DFT results

| compound | symmetry | system | theory | remark | result |
|---|---|---|---|---|---|
| rhombohedral CuInSn2O6 | R3 | - | r2SCAN | - | volume per atom 12.4 Å³ per atom |
| (100) tetragonal yttrium nickel borocarbide surface | I4/mmm | film thickness 3.5 Å | r2SCAN | doubtful: it includes the strain energy of another functional's geometry | E_surf 2.27 J/m2 |